When AgZn2GaSe4 [I-42m] is calculated with NEVPT2, the energy of Co²⁺'s ⁴T1(F) band is 0.791 eV and the energy of Co²⁺'s ⁴T1(P) band is 2.33 eV.